According to r2SCAN on r2SCAN+rVV10 geometries, a substrate-free HfO2 film 8 cation layers thick, cut parallel to the (112) plane of the tetragonal P42/nmc crystal (indexed on a 3.6 × 3.6 × 5.2 Å cell, with 1 × (3 O replaced by 2 N) on each face per 36 Å² cell) (remark: not checked against measurements; it may have no barrier to the lower form; only metastable) has a surface energy σ (mean of both faces, relative to the crystal and free NH3 and H2O at 0 K) of 3.7 J/m² and an absolute vacuum-level difference between the two surfaces of 0.01 eV.

According to DD-r2SCAN, Ge on Si's site next to N on Si's site in diamond cubic Si (Fd-3m) (net spin 0 μB at charge +1 and 1 μB at charge 0) has a ΔQ in the one-dimensional configuration coordinate diagram (+1/0) of 3.92 amu^½ Å and a maximum atomic displacement between charge states +1 and 0 of 0.46 Å.

At the r2SCAN+rVV10 level, monoclinic P21/c ZrO2 co-doped with Al (3.12%) and V (3.12%) on the cation sublattice (stress-free, one quasi-random Zr30AlVO64 cell) shows a ⟨Z*⟩ of Al of 3.52 e, a ⟨Z*⟩ of Zr of 5.31 e, a ⟨Z*⟩ of V of 5.49 e and a ⟨Z*⟩ of O of -2.63 e.

At the LAK + Landauer transport level, the bcc Mo Σ7(321)[-111] symmetric tilt GB with Ru solute (substituting for Mo, 1.08 solute atoms per nm²) (remark: the same calculation in r2SCAN missed its lab check on pure metals' clean boundaries; may not be converged) shows a solute-induced increase in specific grain boundary resistance of 0.014 fΩ m², an ASR (area-specific resistance) of 0.816 fΩ m², a mean reflection coefficient for electrons of 48.3 % and a Landauer G/A of 0.5922 ×10¹⁵ S/m².

According to binary-encounter-Bethe (BEB) theory on Hartree-Fock orbitals with an ωB97M-V threshold, gaseous NiClBr (name: bromochloronickel) (remark: not checked against measurements) has an electron collisional ionisation rate coefficient in a Maxwellian plasma with kT_e = 2 eV of 1.8e-16 m³/s and an electron collisional ionisation rate coefficient in a Maxwellian plasma with kT_e = 3 eV of 1.8e-15 m³/s.

According to HSE06-D3(BJ)//r2SCAN+rVV10 with a ωB97M-V cluster correction, the reaction N-H* + BCl3 → N-BCl2* + HCl (first ligand exchange) on α-cristobalite SiO2(101) surface with 4.9 NH2/nm² (1.63 nm² cell) (remark: r2SCAN+rVV10 missed its lab check on barriers; the surface is metastable, as it has a lower form) has a forward barrier from the adsorbed state of 0.75 eV, an E_TS relative to the separated reactants of -0.93 eV, a reverse barrier from the adsorbed products of 0.18 eV and an effective barrier with desorption included (largest climb from any state to a later one along the reaction path) of 0.99 eV.

At the PBEsol on r2SCAN geometries level, cadmium diffusion by exchange with a vacancy in W (tungsten) (Im-3m) (on W's site, paired with a vacancy of W) (remark: not checked against measurements) shows a migration barrier in all three dimensions of 1.95 eV, a highest transition-state energy among the impurity hops, referenced to the ground-state impurity–vacancy complex of 0.47 eV and a solute–vacancy binding energy (positive = attractive) of 0.64 eV.

According to r2SCAN+rVV10 with HSE06 band edges, a substitutional vanadium impurity at the antimony site in BiSbTe3 (P2/m) (an ordered alloy, with the pure elements as reservoirs) (remark: an unsure finite-size correction; not checked against measurements) has a formation energy with the Fermi level at midgap of -0.76 eV and an energetically most favorable charge state, Fermi level halfway between VBM and CBM of -1 e.